Calculated properties

Compound; System; Functional; Remark; Result
Si(100)-(2×1):H with one H per dimer atom; MoOCl4 adsorbed, 1.18 nm² cell; transition-state theory on HSE06-D3(BJ)//r2SCAN+rVV10; "not checked against measurements; an electron probably moves on adsorption; its electronic state is in doubt"; "activation energy for molecular desorption from the Arrhenius equation at 250 °C 0.76 eV; base-10 logarithm of the rate constant for desorption of the intact molecule in s⁻¹ at 150 °C 7.5; base-10 logarithm of the rate constant for desorption of the intact molecule in s⁻¹ at 250 °C 9.3; base-10 logarithm of the rate constant for desorption of the intact molecule in s⁻¹ at 350 °C 10.5; base-10 logarithm of the rate constant for desorption of the intact molecule in s⁻¹ at 450 °C 11.3"
amorphous HfO2 with 6.7 OH per nm²; "H2O adsorbed on a full inhibitor layer of isopropanol (bound by iPrOH + OH* → C3H7O* + H2O; 5.0 per nm²), 1.19 nm² cell"; transition-state theory on r2SCAN+rVV10; "this method missed its lab check on layers' densities and losses; one patch of a glass that a learned potential made"; "activation energy for molecular desorption from the Arrhenius equation at 250 °C 0.71 eV; log10 of the attempt frequency for molecular desorption in s⁻¹ at 250 °C 16.6; base-10 logarithm of the rate constant for desorption of the intact molecule in s⁻¹ at 150 °C 8.1; base-10 logarithm of the rate constant for desorption of the intact molecule in s⁻¹ at 250 °C 9.8; base-10 logarithm of the rate constant for desorption of the intact molecule in s⁻¹ at 350 °C 10.9; base-10 logarithm of the rate constant for desorption of the intact molecule in s⁻¹ at 450 °C 11.6"